DFT results

Formula; Symmetry; System; Theory; Lattice parameter along the a axis [Å]; Unit-cell parameter b [Å]; Cell length c [Å]; ρ_calc [g cm⁻³]; Average nearest-neighbor distance ⟨d_NN⟩ [Å]; Distance from nitrogen to the closest atom in its first coordination shell [Å]
ordered Sc₀.₅Al₀.₅N; C2/m; (010) biaxial strain, ε = -1.6%; PBEsol; 9.865; 3.044; 5.174; 4.332; 2.079; 2.050